| compound | space group | theory | calculated E_g [eV] |
|---|---|---|---|
| MnGeP2 | I-42d | r2SCAN+rVV10 | 1.08 |
| sodium lithium palladium sulfide (NaLiPdS2) | Imm2, no. 44 | evGW0 | 2.26 |